According to PBE0, Na4TiO4 (Cmcm) has a net moment of 0.0 μB per atom.
According to r²SCAN+rVV10, RbGa3F8 (P2/m) has a net moment of 0.0 μB per atom.
At the r²SCAN level, LiBeSb (F-43m, #216) shows a density of 4.50 g/cm³, an energy above competing phases of -8 meV/atom and a cohesive energy of 2.98 eV/atom.
At the r²SCAN level, the (032) MoNiPd surface (Pmmn, #59) (no spin) (remark: perhaps lowered by a distortion) shows a surface energy of 2.3 J/m².
According to r²SCAN+rVV10, against HSE06's band edges, a Te vacancy in YSiTe<sub>3</sub> (R-3, #148) has a defect's donor level, below the conduction-band bottom of 0.98 eV and a defect's deepest level, from the nearer band edge of 0.62 eV.
In the lab, HfO2 (phase not stated) shows a band gap of 6.0 eV (gate dielectric). According to HSE06+D3, hafnia (P6<sub>3</sub>/mmc, #194) has a calculated band gap of 2.5 eV.
According to r²SCAN+U, Bi2CrVO8 (I-4) has a calculated band gap of 0.0 eV.
According to r²SCAN, the (10-2) Zn<sub>12</sub>As<sub>7</sub>Te<sub>2</sub> surface (P1, #1) has a surface energy of 0.4 J/m².
At the HSE level, thallium uranate (I4/mmm, #139) shows a calculated least direct gap of 3.36 eV and a calculated band gap with spin-orbit coupling of 2.58 eV.
According to r²SCAN, barium aluminum niobate (R-3m, #166) has a shear modulus of 71 GPa and a Young's modulus of 181 GPa.
At the r²SCAN+rVV10 level, HgAl<sub>2</sub>S<sub>4</sub> (Pc, #7) shows an energy of formation of -1.0 eV per atom.
According to r²SCAN, CsInF3 (Fm-3m) has a bulk modulus of 38 GPa.